Calculated properties

According to HSE06, Cu on Zn's site next to S on O's site in wurtzite ZnO [P63mc] (in its lowest form at each charge) (remark: a charge isn't stable at this strain; not checked against measurements) has a (+1/0) charge transition level above the VBM at +1.5% hydrostatic volume change of 0.517 eV, an ε(+1/0) − E$_{VBM}$ at -2% biaxial (001) strain of 0.439 eV, an ε(+1/0) − E$_{VBM}$ at +2% biaxial (001) strain of 0.551 eV and a (+1/0) charge transition level above the VBM at -1% strain under uniaxial stress along [100], most favorable defect orientation of 0.486 eV.
According to HSE06, substitutional W on the Ga site in GaAs (gallium monoarsenide) (charge-state-specific ground-state geometry) (remark: the spin is unsure; a charge isn't stable at this strain) has a (0/-1) charge transition level above the VBM at +1.5% hydrostatic volume change of 1.333 eV, a (0/-1) transition level above the valence band maximum under +2% biaxial (001) in-plane strain, for the lowest-energy orientation of 1.219 eV, a (0/-1) charge transition level above the VBM at -1% strain under uniaxial stress along [110], most favorable defect orientation of 1.279 eV and a (0/-1) charge transition level above the VBM at +1% strain under uniaxial stress along [110], most favorable defect orientation of 1.303 eV.
At the HSE06 level, a complex of H in an interstitial position and a vacant Te site in CdTe (cadmium(II) telluride) (charge-state-specific ground-state geometry) (remark: a charge isn't stable at this strain; not checked against measurements) shows a (+1/-1) charge transition level above the VBM at +1.5% hydrostatic volume change of 1.549 eV, a (+1/-1) transition level above the valence band maximum under +2% biaxial (001) in-plane strain, for the lowest-energy orientation of 1.436 eV and a (+1/-1) charge transition level above the VBM at +1% strain under uniaxial stress along [110], most favorable defect orientation of 1.469 eV.